Crystal; System; Theory; Remark; Result
TiN(111) capped by 1 ML O in the next-layer N positions, with one in three O bearing H; reaction Mo(MeCp)(CO)2(NO) → Mo(MeCp)(CO)(NO)* + CO (Mo(MeCp)(CO)2(NO) = dicarbonyl(methylcyclopentadienyl)(nitrosyl)molybdenum), surface cell area 0.93 nm²; rev-vdW-DF2//r2SCAN+rVV10; r2SCAN+rVV10 missed its lab check on barriers; "activation energy from the adsorbed state 1.80 eV; apparent activation energy relative to the separated reactants 1.00 eV"
perovskite-structured BaTiO3; (111) film clamped to the lattice of SrRuO3, space group R3m, pseudocubic axes a ≤ b ≤ c; DFT (PBEsol); "the same calculation in r2SCAN+rVV10 missed its lab check; the cell is polar, so this may be a frozen ferroelectric's response; r2SCAN+rVV10 missed a lab check of how strain shifts anatase's soft mode"; "frequency of the soft mode polarized along a 177 cm⁻¹; soft-mode frequency along the b axis 177 cm⁻¹; soft TO mode frequency for E ∥ c 177 cm⁻¹; soft-mode fraction of the ionic dielectric constant along a 0.17; fraction of the b-axis ionic permittivity due to the soft mode 0.17; c-axis soft-mode contribution normalized to the c-axis ionic dielectric constant 0.72"
a-InGaZnO4 cooled at a rate of 270 × 10¹² K/s; "O atom (of those within 4 Å) whose 1s level changes most at an O vacancy holding one H (charge -1; with two electrons trapped on metals)"; LAK ΔSCF on r2SCAN geometries; "not checked against measurements; a learned potential made the glass; without the cell's charged background, about 0.2 eV higher per unit of positive charge; most sites may ionize in a larger cell; some sites aren't minima in HSE06; most sites include a lasting rearrangement of the glass; most sites are probably less stable than at charge +1"; "O 1s BE shift vs. the defect-free film's O mean (average of 22 sites) -0.35 eV; O 1s core-level shift (CLS) from the mean O 1s BE of the defect-free film, minimum across 22 sites -1.54 eV; O 1s BE shift vs. the defect-free film's O mean (highest of 22 sites) 0.78 eV; O 1s core-level binding energy shift relative to the O average in the defect-free film, averaged over the 3 sites bonded to 1 In and 2 Ga -0.05 eV; mean O 1s core-level binding-energy shift over the 3 sites bonded to 1 In, 1 Ga and 1 Zn (relative to the O mean in the defect-free film) -0.37 eV"
gas-phase dissociative ionization e⁻ + CoCl(tmeda) → Co(tmeda) + Cl⁺ + 2 e⁻; tmeda: tetramethylethylenediamine; B2GP-PLYP-D3(BJ)//ωB97X-D3(BJ); "not checked against measurements; a ground state's spin is unsure; an electronic state is unsure"; thermodynamic threshold energy at 0 K 18.49 eV